Relaxed structures from a DFT study of As on Al's site at the As core of the perfect 60° dislocation in AlAs (F-43m)

They can include metastable forms and reference structures, such as a clean host or a free molecule. Learned potentials proposed many of the starting structures, and made any amorphous part.

Carriers that the clean core traps (288 Al and 288 As atoms, charge +2, net moment 2 μB), relaxed in r2SCAN:
576
Lattice="18.933 -19.7561 -0.9002 22.6942 19.7561 0.4501 0 0 16.0645" pbc="T T T"
As 24.82 -0.432 -0.26
As 11.16 -0.833 -0.13
As 23.021 -3.703 -0.009
Al 18.343 -2.868 -0.017
Al 25.332 -2.864 -0.006
Al 23.192 -6.167 0.125
As 16.097 -3.743 0.081
As 20.665 -16.871 0.208
Al 23.03 -16.028 0.203
As 23.202 -13.562 0.23
Al 25.557 -12.763 0.242
As 25.619 -10.274 0.217
Al 20.94 -9.452 0.214
As 20.882 -6.988 0.151
As 27.972 -6.915 0.184
Al 16.27 -6.196 0.221
Al 30.31 -5.988 0.244
As 30.358 -3.423 0.154
Al 16.138 -16.059 0.267
As 16.293 -13.604 0.325
Al 18.592 -12.748 0.263
As 18.635 -10.287 0.264
Al 27.961 -9.433 0.256
Al 14.073 -9.514 0.384
As 14.018 -7.084 0.386
Al 11.609 -3.183 0.38
Al 32.901 -2.761 0.45
As 11.781 -10.312 0.512
Al 9.444 -6.416 0.618
As 40.484 -0.438 0.607
Al 35.975 0.432 0.645
As 7.125 -7.078 0.726
As 9.405 -4.024 0.743
As 33.582 -0.365 0.706
As 36.525 2.851 0.783
Al 5.154 -2.85 0.882
Al 34.488 7.03 0.901
Al 1.22 0.451 1.044
Al 32.189 3.94 0.951
As 32.169 6.34 1.005
As 5.746 -0.425 1.073
Al 8.148 0.387 1.091
As 8.854 2.777 1.133
As 29.926 3.11 1.067
Al 29.836 10.263 1.106
As 11.329 6.037 1.249
Al 27.579 7.072 1.176
As 13.673 9.467 1.249
As 27.535 9.495 1.2
Al 11.355 3.511 1.291
As 25.325 6.184 1.3
Al 13.668 6.954 1.311
As 20.682 9.451 1.332
Al 16.023 10.285 1.314
Al 22.989 10.29 1.3
As 23.044 12.75 1.33
As 16.089 12.769 1.314
Al 25.347 13.605 1.286
As 16.253 2.856 1.446
Al 25.459 3.74 1.361
As 18.413 6.16 1.375
Al 20.725 6.99 1.362
Al 18.45 13.571 1.352
As 18.656 16.036 1.411
As 25.531 16.063 1.368
Al 21.031 16.885 1.413
As 23.216 2.86 1.464
Al 18.571 3.698 1.465
As 14.397 -0.508 1.588
Al 16.666 0.408 1.647
As 21.359 -0.436 1.728
As 28.263 -0.367 1.734
Al 23.625 0.425 1.71
As 19.519 -3.71 2.012
As 26.62 -3.652 2.044
Al 21.803 -2.874 1.972
Al 30.256 0.915 2.006
As 24.401 -6.973 2.147
Al 14.923 -2.917 2.061
Al 28.966 -2.762 2.095
Al 19.549 -16.033 2.224
Al 22.049 -12.736 2.239
As 22.106 -10.268 2.224
Al 24.435 -9.45 2.217
As 17.425 -7.009 2.229
Al 19.708 -6.168 2.152
Al 26.729 -6.131 2.17
As 17.223 -16.905 2.263
As 19.725 -13.572 2.264
Al 15.195 -12.757 2.347
As 29.123 -10.312 2.282
Al 17.493 -9.464 2.277
As 31.482 -6.882 2.279
As 15.212 -10.319 2.375
Al 12.864 -6.306 2.405
Al 33.866 -6.133 2.417
As 12.749 -3.877 2.39
Al 10.628 -9.552 2.54
As 34.035 -3.653 2.465
Al 36.472 -2.866 2.524
As 10.598 -7.143 2.603
As 37.034 -0.443 2.643
Al 39.407 0.42 2.626
Al 6.045 -6.227 2.758
Al 8.44 -3.113 2.796
Al 32.659 0.691 2.753
Al 35.52 3.777 2.81
As 6.132 -3.785 2.864
As 33.228 3.06 2.932
As 35.593 6.204 2.889
As 2.296 -0.408 3.047
Al 31.03 7.097 3.034
As 9.082 -0.742 3.062
Al 4.661 0.457 3.073
As 5.239 2.881 3.109
Al 7.663 3.651 3.138
Al 28.777 3.9 3.103
As 30.994 9.507 3.094
As 7.784 6.135 3.159
As 28.738 6.309 3.166
Al 10.153 6.925 3.236
Al 12.509 10.345 3.239
Al 26.409 10.31 3.224
As 12.669 2.757 3.326
As 14.887 6.146 3.338
Al 24.175 7.009 3.313
As 17.194 9.454 3.329
As 24.124 9.46 3.3
Al 19.526 10.276 3.341
As 26.437 12.751 3.277
Al 21.92 13.581 3.347
As 26.607 2.904 3.371
Al 15.007 3.669 3.418
As 21.891 6.162 3.373
Al 17.223 6.981 3.372
As 19.592 12.741 3.357
As 22.127 16.04 3.412
Al 24.46 16.916 3.387
Al 13.19 0.324 3.534
As 19.769 2.864 3.495
Al 22.053 3.708 3.46
As 17.88 -0.434 3.695
Al 20.159 0.42 3.696
Al 27.048 0.493 3.697
As 24.821 -0.432 3.757
As 23.023 -3.703 4.008
Al 18.335 -2.868 3.996
Al 25.334 -2.864 4.011
Al 23.193 -6.167 4.141
As 16.085 -3.737 4.092
As 20.665 -16.871 4.225
Al 23.03 -16.028 4.219
As 23.201 -13.562 4.247
As 25.619 -10.273 4.234
Al 20.94 -9.452 4.231
As 20.883 -6.988 4.167
As 27.972 -6.914 4.201
Al 16.269 -6.191 4.236
As 30.358 -3.423 4.17
Al 16.138 -16.059 4.284
As 16.292 -13.604 4.343
Al 25.557 -12.762 4.26
Al 18.592 -12.748 4.279
As 18.635 -10.288 4.28
Al 27.96 -9.432 4.273
Al 30.31 -5.987 4.26
Al 14.074 -9.518 4.395
As 14.019 -7.088 4.391
Al 11.633 -3.081 4.421
As 11.174 -0.69 4.364
As 11.781 -10.314 4.527
Al 32.901 -2.761 4.466
Al 9.452 -6.4 4.637
As 40.485 -0.438 4.626
As 7.133 -7.07 4.743
As 33.582 -0.365 4.722
Al 35.974 0.432 4.661
As 9.445 -4.006 4.764
As 36.525 2.851 4.8
Al 5.147 -2.849 4.887
Al 34.488 7.028 4.917
Al 8.148 0.365 5.024
Al 32.189 3.939 4.967
As 32.169 6.339 5.021
As 5.74 -0.429 5.074
Al 1.222 0.45 5.065
As 8.851 2.763 5.143
As 29.926 3.11 5.083
Al 29.84 10.27 5.122
Al 27.58 7.074 5.192
As 27.539 9.498 5.216
Al 11.348 3.496 5.284
As 11.329 6.028 5.262
As 25.326 6.186 5.316
Al 13.666 6.952 5.324
As 13.673 9.466 5.265
As 20.681 9.452 5.348
Al 16.023 10.285 5.33
Al 22.988 10.29 5.315
As 23.043 12.749 5.345
As 16.089 12.769 5.331
Al 25.345 13.604 5.3
Al 25.46 3.741 5.377
As 18.414 6.162 5.391
Al 20.726 6.991 5.378
Al 18.45 13.571 5.369
As 18.657 16.035 5.428
As 25.527 16.062 5.379
Al 21.032 16.885 5.431
As 16.255 2.858 5.461
As 23.216 2.86 5.48
Al 18.571 3.701 5.482
As 14.434 -0.502 5.62
As 21.355 -0.435 5.742
Al 16.692 0.415 5.671
Al 23.622 0.424 5.725
As 28.264 -0.367 5.75
As 19.516 -3.709 6.025
Al 21.8 -2.874 5.986
Al 30.256 0.915 6.023
As 26.621 -3.651 6.061
Al 14.936 -2.912 6.093
Al 28.967 -2.762 6.111
Al 19.549 -16.032 6.24
As 22.106 -10.268 6.241
Al 24.435 -9.449 6.233
As 17.423 -7.009 6.243
As 24.402 -6.972 6.164
Al 19.707 -6.167 6.168
Al 26.729 -6.131 6.187
As 17.223 -16.906 6.279
As 19.725 -13.572 6.28
Al 22.049 -12.735 6.255
As 29.123 -10.315 6.298
Al 17.492 -9.463 6.293
As 31.482 -6.883 6.295
Al 15.194 -12.754 6.363
As 15.209 -10.314 6.393
Al 12.874 -6.332 6.417
Al 33.866 -6.133 6.433
As 12.773 -3.91 6.389
As 34.034 -3.654 6.481
Al 36.471 -2.866 6.54
Al 10.627 -9.555 6.556
As 10.6 -7.148 6.618
Al 39.405 0.421 6.641
As 37.032 -0.443 6.658
Al 6.036 -6.237 6.772
Al 8.406 -3.145 6.798
Al 32.66 0.692 6.77
Al 35.521 3.777 6.827
As 6.101 -3.796 6.876
As 33.228 3.06 6.948
As 35.593 6.205 6.906
Al 31.03 7.096 7.05
As 8.893 -0.732 7.089
As 2.308 -0.409 7.066
Al 4.68 0.454 7.087
As 5.24 2.88 7.125
Al 7.664 3.643 7.147
Al 28.776 3.9 7.119
As 30.993 9.505 7.109
As 7.785 6.129 7.173
As 28.738 6.309 7.182
Al 10.153 6.921 7.248
Al 26.407 10.306 7.24
As 12.662 2.793 7.347
Al 24.175 7.008 7.329
As 17.195 9.456 7.345
As 24.122 9.458 7.316
Al 12.508 10.344 7.254
As 26.43 12.746 7.292
As 26.607 2.904 7.387
Al 15.016 3.679 7.436
As 14.889 6.152 7.354
As 21.89 6.162 7.389
Al 17.225 6.983 7.388
Al 19.527 10.277 7.357
As 19.593 12.742 7.373
Al 21.922 13.581 7.363
As 22.132 16.041 7.429
Al 24.467 16.917 7.405
Al 13.232 0.398 7.539
As 19.769 2.865 7.511
Al 22.053 3.708 7.476
As 17.888 -0.434 7.721
Al 20.163 0.421 7.717
Al 27.047 0.493 7.713
As 24.82 -0.432 7.772
As 11.159 -0.834 7.901
As 23.021 -3.703 8.023
Al 18.343 -2.868 8.015
Al 25.332 -2.864 8.026
As 16.097 -3.743 8.113
As 20.665 -16.871 8.24
Al 23.03 -16.028 8.235
As 25.619 -10.274 8.25
Al 20.94 -9.452 8.247
As 20.882 -6.988 8.183
As 27.972 -6.915 8.217
Al 23.192 -6.167 8.157
As 30.358 -3.423 8.186
Al 16.138 -16.059 8.3
As 23.202 -13.562 8.262
Al 25.557 -12.763 8.274
Al 18.592 -12.748 8.295
As 18.635 -10.287 8.296
Al 27.961 -9.433 8.288
Al 16.27 -6.196 8.254
Al 30.31 -5.988 8.276
As 16.293 -13.604 8.357
Al 14.073 -9.514 8.416
As 14.018 -7.084 8.419
Al 11.609 -3.183 8.413
As 11.781 -10.312 8.544
Al 32.901 -2.761 8.482
As 40.484 -0.438 8.64
Al 9.444 -6.417 8.65
As 33.582 -0.365 8.739
Al 35.975 0.432 8.678
As 7.125 -7.078 8.758
As 9.405 -4.024 8.775
As 36.525 2.851 8.816
Al 5.155 -2.85 8.914
Al 34.488 7.03 8.933
Al 32.189 3.94 8.983
As 32.169 6.34 9.037
As 5.746 -0.425 9.106
Al 8.148 0.386 9.123
Al 1.22 0.451 9.077
As 29.926 3.11 9.099
Al 29.836 10.263 9.138
As 8.854 2.777 9.165
Al 27.579 7.072 9.209
As 27.535 9.495 9.232
Al 11.355 3.511 9.324
As 11.329 6.037 9.281
As 25.325 6.184 9.332
Al 13.668 6.954 9.343
As 13.673 9.467 9.281
Al 16.023 10.285 9.346
Al 22.989 10.29 9.332
As 16.089 12.769 9.347
Al 25.347 13.605 9.318
Al 25.459 3.74 9.393
As 18.413 6.161 9.407
Al 20.725 6.99 9.394
As 20.682 9.451 9.364
As 23.044 12.75 9.362
Al 18.45 13.571 9.384
As 18.656 16.036 9.443
As 25.532 16.063 9.4
Al 21.031 16.885 9.445
As 16.253 2.856 9.478
As 23.216 2.86 9.496
Al 18.571 3.698 9.498
As 14.397 -0.507 9.62
Al 16.666 0.408 9.679
Al 23.625 0.425 9.742
As 21.359 -0.436 9.76
As 28.263 -0.367 9.766
As 19.519 -3.71 10.045
Al 21.803 -2.874 10.004
Al 30.256 0.915 10.038
As 26.62 -3.652 10.076
Al 14.923 -2.917 10.093
Al 28.966 -2.762 10.127
Al 24.435 -9.45 10.249
As 24.401 -6.973 10.18
Al 19.708 -6.168 10.184
Al 26.729 -6.131 10.203
As 17.223 -16.905 10.296
Al 19.549 -16.033 10.256
As 19.725 -13.572 10.296
Al 22.049 -12.736 10.271
As 22.106 -10.268 10.257
As 29.123 -10.312 10.315
Al 17.493 -9.464 10.31
As 17.425 -7.009 10.262
As 31.482 -6.882 10.311
Al 15.195 -12.757 10.379
As 15.212 -10.319 10.408
Al 12.864 -6.306 10.438
Al 33.866 -6.133 10.45
As 12.749 -3.876 10.422
As 34.035 -3.653 10.498
Al 10.628 -9.552 10.573
As 10.598 -7.143 10.635
Al 36.473 -2.866 10.556
As 37.034 -0.443 10.675
Al 39.407 0.42 10.658
Al 6.045 -6.227 10.79
Al 8.441 -3.112 10.828
Al 32.659 0.692 10.785
Al 35.52 3.777 10.843
As 6.133 -3.785 10.896
As 35.593 6.204 10.922
As 33.228 3.06 10.964
As 9.084 -0.743 11.094
As 2.296 -0.408 11.08
Al 4.661 0.457 11.105
As 5.239 2.881 11.141
Al 28.777 3.9 11.136
Al 31.03 7.097 11.067
As 30.994 9.507 11.126
Al 7.663 3.651 11.17
As 7.784 6.135 11.191
As 28.738 6.309 11.199
Al 10.153 6.925 11.269
Al 24.175 7.009 11.345
As 24.124 9.46 11.332
Al 12.509 10.345 11.271
Al 26.409 10.31 11.257
As 26.437 12.751 11.309
As 12.669 2.757 11.358
As 26.607 2.904 11.403
Al 15.007 3.669 11.45
As 14.887 6.146 11.37
As 21.891 6.162 11.405
Al 17.223 6.981 11.404
As 17.194 9.454 11.361
Al 19.526 10.276 11.373
As 19.592 12.741 11.389
Al 21.92 13.581 11.379
As 22.127 16.04 11.444
Al 24.46 16.916 11.419
As 19.769 2.864 11.527
Al 22.053 3.708 11.492
Al 13.19 0.324 11.566
As 17.88 -0.434 11.728
Al 20.159 0.42 11.729
Al 27.048 0.493 11.73
As 24.821 -0.432 11.789
As 23.023 -3.703 12.04
Al 18.335 -2.868 12.028
Al 25.334 -2.864 12.043
As 16.085 -3.737 12.125
As 20.883 -6.988 12.2
As 27.972 -6.914 12.233
Al 23.193 -6.167 12.174
As 30.358 -3.423 12.202
As 20.665 -16.871 12.257
Al 16.138 -16.059 12.316
Al 23.03 -16.028 12.252
As 23.201 -13.562 12.279
Al 25.557 -12.762 12.293
Al 18.592 -12.748 12.311
As 18.635 -10.288 12.313
As 25.619 -10.273 12.267
Al 20.94 -9.452 12.263
Al 27.96 -9.432 12.305
Al 16.269 -6.191 12.268
Al 30.31 -5.987 12.292
As 16.292 -13.604 12.375
Al 14.074 -9.518 12.427
As 14.019 -7.088 12.423
As 11.174 -0.689 12.398
Al 11.632 -3.079 12.453
Al 32.901 -2.761 12.498
As 11.781 -10.314 12.559
Al 9.452 -6.4 12.669
As 40.486 -0.438 12.658
Al 35.974 0.432 12.693
As 7.133 -7.07 12.776
As 9.445 -4.006 12.796
As 33.582 -0.365 12.755
As 36.525 2.851 12.832
Al 5.147 -2.849 12.919
Al 34.488 7.029 12.949
Al 32.189 3.939 13
As 5.74 -0.429 13.106
Al 8.149 0.364 13.055
Al 1.223 0.45 13.097
As 29.926 3.11 13.115
As 32.169 6.339 13.053
As 8.851 2.763 13.175
Al 27.58 7.074 13.224
As 27.539 9.498 13.248
Al 29.84 10.27 13.154
Al 11.348 3.495 13.316
As 11.329 6.028 13.295
As 25.326 6.186 13.348
As 13.673 9.466 13.297
Al 22.988 10.29 13.348
Al 25.346 13.604 13.332
Al 25.46 3.741 13.409
As 18.414 6.162 13.423
Al 13.666 6.952 13.357
Al 20.726 6.991 13.41
As 20.681 9.452 13.38
Al 16.023 10.285 13.362
As 23.043 12.749 13.377
As 16.089 12.769 13.363
Al 18.45 13.571 13.401
As 25.527 16.062 13.412
As 16.255 2.858 13.494
As 23.216 2.86 13.512
Al 18.571 3.701 13.514
As 18.657 16.035 13.46
Al 21.032 16.885 13.463
As 14.434 -0.502 13.652
Al 16.692 0.414 13.703
As 21.355 -0.435 13.775
As 28.264 -0.367 13.783
Al 23.622 0.424 13.757
Al 21.8 -2.874 14.019
As 19.516 -3.709 14.057
As 26.621 -3.651 14.093
Al 14.936 -2.912 14.126
Al 28.967 -2.762 14.144
Al 30.256 0.915 14.055
As 24.402 -6.972 14.196
Al 19.707 -6.167 14.2
Al 26.729 -6.131 14.219
As 17.223 -16.906 14.311
Al 19.549 -16.032 14.272
As 19.725 -13.572 14.312
Al 22.049 -12.735 14.287
As 22.106 -10.268 14.273
As 29.123 -10.315 14.33
Al 17.492 -9.463 14.325
Al 24.435 -9.449 14.265
As 17.423 -7.009 14.276
As 31.482 -6.883 14.327
Al 15.194 -12.754 14.396
As 15.209 -10.314 14.425
Al 12.874 -6.332 14.449
As 12.773 -3.91 14.421
Al 33.866 -6.133 14.466
As 34.034 -3.653 14.513
Al 10.627 -9.555 14.588
As 10.6 -7.148 14.65
Al 36.471 -2.866 14.572
As 37.032 -0.443 14.691
Al 39.405 0.421 14.673
Al 6.036 -6.237 14.805
Al 8.406 -3.145 14.83
Al 32.66 0.692 14.802
As 6.102 -3.796 14.908
Al 35.521 3.777 14.859
As 35.593 6.205 14.938
As 33.228 3.06 14.981
As 8.893 -0.732 15.122
As 2.309 -0.409 15.099
Al 4.68 0.454 15.119
Al 31.03 7.096 15.082
As 30.993 9.505 15.142
As 5.24 2.88 15.157
Al 7.664 3.643 15.179
Al 28.776 3.9 15.151
As 7.785 6.129 15.206
As 28.738 6.309 15.215
Al 10.153 6.92 15.281
As 24.122 9.458 15.348
Al 12.508 10.344 15.287
Al 26.407 10.306 15.272
As 26.43 12.746 15.325
As 12.662 2.793 15.38
As 26.607 2.904 15.419
As 14.888 6.152 15.386
As 21.89 6.162 15.421
Al 17.225 6.983 15.42
Al 24.175 7.008 15.361
As 17.195 9.456 15.377
Al 19.527 10.277 15.389
As 19.593 12.742 15.405
Al 21.922 13.581 15.396
Al 24.466 16.917 15.437
As 19.769 2.865 15.543
Al 15.016 3.679 15.468
Al 22.053 3.708 15.508
As 22.132 16.041 15.461
Al 13.232 0.398 15.571
Al 20.163 0.421 15.749
Al 27.047 0.493 15.745
As 17.888 -0.434 15.753
